DFT results

| formula | space group | functional | result | measured |
|---|---|---|---|---|
| Zn15Cd2Tm2 | R-3m | r2SCAN, quasi-harmonic to first order | direction-averaged linear expansion coefficient αL(300 K) computed with the r2SCAN functional 19.0 10⁻⁶/K; mode-averaged Grüneisen parameter at 300 K calculated with the r²SCAN functional 2.06; (∂P/∂T)_V at 300 K (r2SCAN) 5.17 MPa/K | - |
| AlMoSi | P3_212 | r2SCAN, quasi-harmonic to first order | direction-averaged linear expansion coefficient αL(300 K) computed with the r2SCAN functional 7.2 10⁻⁶/K; average linear thermal expansion coefficient from 300 to 1000 K calculated with r2SCAN 8.1 10⁻⁶/K; mode-averaged Grüneisen parameter at 300 K calculated with the r²SCAN functional 1.58; (∂P/∂T)_V at 300 K (r2SCAN) 4.01 MPa/K | AlMoSi (TaSi2 type, P6222): linear thermal expansion coefficient 10.8 10⁻⁶/K (along c, mean up to 800 C, X-ray lattice parameters) |